At the G0W0 from HSE06 with spin-orbit coupling level, orthorhombic ZrGe2 [Cmcm] shows a margin of the class by G0W0 of 1.30 eV.
At the r2SCAN level, B20 AuBe shows a bulk modulus of 160 GPa.
According to r2SCANh, alpha-Sn2P2O7 [P21/c] has a computed least direct gap of 4.56 eV, a density of 4.02 g/cm³ and an energy above competing phases of 16 meV/atom. In the lab, Sn2P2O7 (amorphous) shows a density of 4.009 g/cm³ (288.6 K).
At the r2SCAN level, orthorhombic CsNa2F3 [Immm] shows a volume of 17.3 Å³/atom.
At the RPBE level, tetragonal Al2CS [I-42d] (compare: mixture) shows a volume in RPBE of 15.80 Å³ per atom and a formation energy in RPBE of -0.515 eV per atom.
At the HSE06 level, Tl3MnO6 [R-3] shows a volume of 13.6 Å³/atom.
At the r2SCAN level, Li2HgSnSe4 [I-42m] shows a bulk modulus of 34 GPa.
According to HSE06, yavapaiite-type BaTi(PO4)2 has a computed band gap of 4.45 eV. Experiment gives BaTi(PO4)2 (phase not stated) a band gap of 3.8 eV (298 K).